Calculated properties

bimolecular gas-phase insertion step SiHCl + BCl₃ → BCl₂SiHCl₂ / PBE0-D3(BJ)//ωB97X-D3(BJ) / ΔH_r(T = 298 K) -203.3 kJ mol⁻¹
the gas-phase ligand exchange Ta(CH3O)5 + Zn(C2H5)2 → Ta(C2H5)(CH3O)4 + Zn(C2H5)(CH3O) / PBE0-D3(BJ)//ωB97X-D3(BJ) (remark: not checked against measurements) / ΔH_r(T = 298 K) 74.0 kJ mol⁻¹
gas-phase ligand exchange Cu(iPr-amd) + BCl3 → CuCl + BCl2N(C(CH3)(NCH(CH3)2))(CH(CH3)2), iPr-amd: N,N'-diisopropylacetamidinate / r2SCAN-D4//ωB97X-D3(BJ) (remark: not checked against measurements) / ΔH_r(T = 298 K) -111.3 kJ mol⁻¹
the gas-phase oxidative addition Rh(acac) + GeH4 → RhH(GeH3)(acac), acac: acetylacetonate / PW6B95-D3(BJ)//ωB97X-D3(BJ) (remark: the same calculation in ωB97M-V missed its lab check on transition metals' reaction enthalpies; a ground state's spin is unsure; a species has a lower, rearranged form; the bond is only partly broken in the product) / ΔH_r(T = 298 K) -147.6 kJ mol⁻¹
protolytic elimination of HBr from Ti(NH₂)₂Br₂ + NH₃ to form Ti(NH₂)₃Br in the gas phase / PW6B95-D3(BJ)//ωB97X-D3(BJ) (remark: the same calculation in ωB97M-V missed its lab check on transition metals' reaction enthalpies) / ΔH_r(T = 298 K) 81.7 kJ mol⁻¹
gas-phase ligand exchange between In(C₂H₅)Cl₂ and Zn(C₂H₅)₂ to form In(C₂H₅)₂Cl and Zn(C₂H₅)Cl / r2SCAN-D4//ωB97X-D3(BJ) (remark: not checked against measurements) / ΔH_r(T = 298 K) -33.4 kJ mol⁻¹
gas-phase protolysis WH2Cp2 + HBr → WHCp2Br + H2 / r2SCAN-D4//ωB97X-D3(BJ) (remark: the same calculation in ωB97M-V missed its lab check on transition metals' reaction enthalpies) / ΔH_r(T = 298 K) -69.8 kJ mol⁻¹
the gas-phase protolysis GeCl2(OH)2 + H2O → GeCl(OH)3 + HCl / PW6B95-D3(BJ)//ωB97X-D3(BJ) / ΔH_r(T = 298 K) 27.1 kJ mol⁻¹
protolytic elimination of CH₄ from Pt(CH₃)₂(CO)₂ + CH₃CH₂OH to form Pt(CH₃CH₂O)(CH₃)(CO)₂ in the gas phase / PBE0-D3(BJ)//ωB97X-D3(BJ) (remark: the same calculation in ωB97M-V missed its lab check on transition metals' reaction enthalpies) / ΔH_r(T = 298 K) -13.0 kJ mol⁻¹
the gas-phase abstraction CrO2Cl2 + SiCl3 → CrO2Cl + SiCl4 / PW6B95-D3(BJ)//ωB97X-D3(BJ) (remark: the same calculation in ωB97M-V missed its lab check on transition metals' reaction enthalpies) / ΔH_r(T = 298 K) -176.5 kJ mol⁻¹
protolytic elimination of HBr from SiBr₂I₂ + HI to form SiBrI₃ in the gas phase / ωB97M-V//ωB97X-D3(BJ) / ΔH_r(T = 298 K) 11.4 kJ mol⁻¹ / ΔG_rxn (100 °C, 1 bar) 13.3 kJ mol⁻¹ / ΔG_rxn (200 °C, 1 bar) 14.1 kJ mol⁻¹ / ΔG_rxn (300 °C, 1 bar) 14.8 kJ mol⁻¹ / ΔG_rxn (400 °C, 1 bar) 15.6 kJ mol⁻¹
gas-phase ligand exchange between TiHBr₃ and BH₃ to form TiH₂Br₂ and BH₂Br / r2SCAN-D4//ωB97X-D3(BJ) (remark: not checked against measurements) / ΔH_r(T = 298 K) 116.6 kJ mol⁻¹
protolytic cleavage of a ligand from InCl₃ by CH₃CH(CH₃)OH yielding In(CH₃CH(CH₃)O)Cl₂ and HCl in the gas phase / CCSD(T)//ωB97X-D3(BJ) / ΔH_r(T = 298 K) 65.2 kJ mol⁻¹
gas-phase abstraction pathway from MoO₂F₂ + SiCl₃ to MoO₂F + SiCl₃F / PBE0-D3(BJ)//ωB97X-D3(BJ) (remark: the same calculation in ωB97M-V missed its lab check on transition metals' reaction enthalpies) / ΔH_r(T = 298 K) -79.9 kJ mol⁻¹
the gas-phase ligand exchange SiH(N(CH3)2)3 + AlCl3 → SiHCl(N(CH3)2)2 + Al(N(CH3)2)Cl2 / PW6B95-D3(BJ)//ωB97X-D3(BJ) (remark: not checked against measurements) / ΔH_r(T = 298 K) 5.5 kJ mol⁻¹
gas-phase ligand exchange between TaH₃(CH₃O)₂ and AlH₃ to form TaH₄(CH₃O) and AlH₂(CH₃O) / CCSD(T)//ωB97X-D3(BJ) (remark: not checked against measurements) / ΔH_r(T = 298 K) 79.0 kJ mol⁻¹